Calculated properties

r2SCAN+rVV10 gives one CO2 molecule in SiO$_{2}$ (amorphous, low density) (at one cell's bottleneck, in a ring of 12 Si and 12 O atoms, centred 2.91 Å from the nearest atom of the undisturbed glass, closest contact O to O 2.93 Å, at the transition state) (remark: the glass is a bond-switching model; one of the path's saddles is unconfirmed, so the barrier may be too low; the top is approximate, as no saddle converged) a highest harmonic normal-mode frequency of the gas species with the glass network fixed of 2410 cm-1, a 2nd highest guest harmonic frequency in the frozen-host approximation of 1350 cm-1, a harmonic vibrational frequency of the guest's 3rd highest mode with the glass atoms frozen of 640 cm-1, a 4th highest harmonic frequency of the guest (host atoms fixed) of 640 cm-1, a 5th highest harmonic frequency of the guest (host atoms fixed) of 100 cm-1 and a 6th highest harmonic frequency of the guest (host atoms fixed) of 80 cm-1.
r2SCAN+rVV10 gives one CO molecule in amorphous SiC:H with a hydrogen content of 42 at.% (simulation cell Si$_{40}$C$_{44}$H$_{60}$) (static structure, most stable location in one simulation box, center-to-nearest-atom distance in undisturbed glass: 2.08 Å, shortest contact: C···H 2.01 Å) (remark: the glass is a bond-switching model; for the intact gas, which may also react with the glass) a highest harmonic normal-mode frequency of the gas species with the glass network fixed of 2130 cm-1, a 2nd highest guest harmonic frequency in the frozen-host approximation of 310 cm-1, a harmonic vibrational frequency of the guest's 3rd highest mode with the glass atoms frozen of 200 cm-1, a 4th highest harmonic frequency of the guest (host atoms fixed) of 160 cm-1, a 5th highest harmonic frequency of the guest (host atoms fixed) of 100 cm-1 and a 6th highest harmonic frequency of the guest (host atoms fixed) of 90 cm-1.